Q: What does LAK on r2SCAN geometries give for an H atom (of a hydroxyl; nearest O at 0.965 and 2.54 Å; its O has In at 2.19 Å (which has 6 O), In at 2.20 Å (6 O)) at interstitial H (charge +1; as a hydroxyl; nearest metals In at 2.7 Å, In at 2.7 Å, Ga at 2.9 Å, In at 3.6 Å and Ga at 4.0 Å) in low-density a-InGaZnO₄ (ρ = 5.53 g/cm³) (remark: such values missed their lab check, which had only other elements; a learned potential made the glass)?
A: The ²H quadrupole coupling C_Q (eQV_zz/h) is 0.308 MHz and the quadrupolar asymmetry is 0.04.

Q: What does HSE06 on r2SCAN geometries give for an H atom (neighbours Ga at 1.71 Å (which has 3 O), Zn at 1.74 Å (3 O); nearest O at 2.79 and 2.91 Å) at an O vacancy holding one H (charge +1; as H on metal; the missing O was bonded to 1 Ga and 2 Zn; nearest metals Zn at 1.9 Å, Ga at 1.9 Å, Zn at 2.3 Å, Zn at 3.5 Å and In at 3.6 Å) in amorphous indium gallium zinc oxide with an atomic ratio of In:Ga:Zn = 1:1:4 (remark: such values missed their lab check, which had only other elements; a learned potential made the glass)?
A: The ²H quadrupole coupling C_Q (eQV_zz/h) is 0.051 MHz and the quadrupolar asymmetry is 0.73.

Q: What does LAK on r2SCAN geometries give for an H atom (of a hydroxyl; nearest O at 0.986 and 1.85 Å; its O has Zn at 2.04 Å (which has 4 O), In at 2.19 Å (6 O), In at 2.33 Å (5 O)) at interstitial H (charge -1; as a hydroxyl; nearest metals Zn at 2.5 Å, In at 2.7 Å, Ga at 2.8 Å, In at 2.8 Å and In at 3.0 Å) in amorphous indium gallium zinc oxide with an atomic ratio of In:Ga:Zn = 1:3:2 (remark: such values missed their lab check, which had only other elements; a learned potential made the glass; metals trap two of the electrons, and in HSE06 such forms are almost never as stable as charge +1; includes a lasting rearrangement of the glass)?
A: The ²H quadrupole coupling C_Q (eQV_zz/h) is 0.229 MHz and the quadrupolar asymmetry is 0.03.

Q: What does HSE06 on r2SCAN geometries give for an H atom (of a hydroxyl; nearest O at 0.974 and 1.89 Å; its O has In at 2.17 Å (which has 5 O), In at 2.32 Å (6 O), In at 2.34 Å (6 O)) at interstitial H (charge +1; as a hydroxyl; nearest metals Zn at 2.4 Å, In at 2.4 Å, In at 2.7 Å, In at 2.8 Å and In at 3.0 Å) in amorphous indium gallium zinc oxide with an atomic ratio of In:Ga:Zn = 4:2:3 (remark: such values missed their lab check, which had only other elements; a learned potential made the glass)?
A: The ²H quadrupole coupling C_Q (eQV_zz/h) is 0.266 MHz and the quadrupolar asymmetry is 0.07.